DFT results

strontium ferrate(VI) (I4$_{1}$/a), double counting: following, kelvin: 600 / PBEsol+DMFT at 600 K / share of the density of states projected onto magnetic ions at the poorer edge of that gap: 42 %